DFT results

tetragonal titanium niobium nitride (TiNbN<sub>2</sub>) (I4<sub>1</sub>/amd), Ta incorporated on the Nb sublattice, 10% Ta / GGA-PBEsol (remark: doubtful: the cells may differ in a second way, such as a distortion that only some of them made, so their differences needn't come from the stated change) / density of states within about 0.4 eV of the Fermi level 0.435 states/eV per atom
tetragonal scandium indium nitride (ScInN<sub>2</sub>) (P4/mmm), (110) surface, 6.8 Å film / GGA-PBEsol / mean distance to the nearest neighbour 2.229 Å / distance between the film's outermost nuclei 4.624 Å / shortest distance between two atoms 2.173 Å
trigonal sodium silver copper chloride (Na<sub>2</sub>AgCu<sub>3</sub>Cl<sub>6</sub>) (P31m) / HSE (remark: doubtful: it includes the strain energy of another functional's geometry) / energy of mixing from AgCuCl2 and NaCuCl2 in the P3m1 structure -4.989 meV/atom
Ge-IV, (110) surface, 7.4 Å film, hydrogen-capped / GGA-PBEsol / electron affinity 3.87 eV